Simulation summary

tetragonal zirconium(IV) oxide (101), film 11.8 angstroms in thickness by PBEsol => ionization potential (IP) 6.83 eV